Computed values

Compound	Symmetry	Case	Theory	Remark	Result
hcp copper	-	-	SevenNet-0 (machine-learned potential)	without LO-TO splitting	highest-frequency Γ mode without LO–TO splitting 237 1/cm
intermetallic Ni₂CuSn	Pm3̄m	-	PET-OMat-S (machine-learned potential)	-	K0 142 GPa
intermetallic WCu₅	R3̄c	-	MACE-MPA-0 (machine-learned potential)	-	lowest optical-branch frequency at the BZ center (negative for an imaginary mode) 58.44 1/cm
Sb₂O₅ (antimony pentoxide)	P2₁/c	-1.6% biaxial strain in the (100) plane	r2SCAN	-	direction-averaged hole mass mh (harmonic mean) 1.286 m₀; strain-induced change in total energy 6.188 meV per atom; mean in-plane stress σ∥ (positive = tensile) -5.477 GPa
Bi1 Sb1 Se1 Te2	-	freestanding sheet, +1.5% uniaxial strain in its plane, at right angles to a shortest lattice vector	PBE0@PBE	-	computed Eg (direct) 1.876 eV
NiSe (nickel selenide)	P6₃mc	-	PBE	-	lowest optical-branch frequency at the BZ center (negative for an imaginary mode) 54.29 1/cm
K4SnS4	P-43m	+1.5% biaxial strain in the (001) plane	RPBE	-	me* 0.45 m₀
Ge3C	P3m1	-	PBEsol	-	ρ 5.587 g/cm³; mean distance to the closest neighbouring atom 2.127 angstrom; a 3.587 angstrom; lattice constant c 6.133 angstrom; mean radius of the first coordination shell around the germanium site 2.243 angstrom